{"compound": "rhombohedral CaSbO3", "space_group": "R3, #146", "method": "HSE06", "calculated bandgap energy [eV]": 3.10}
{"compound": "GaAlAsP", "space_group": "R3m", "method": "G0W0 with spin-orbit coupling", "calculated bandgap energy [eV]": 2.28}
{"compound": "PbMg12Cd3Te16", "space_group": "I-43m", "method": "DD-r2SCANH with spin-orbit coupling", "calculated bandgap energy [eV]": 2.60}
{"compound": "monoclinic In24RhAs7Se24", "space_group": "Cm, #8", "method": "HSE06", "calculated bandgap energy [eV]": 1.12}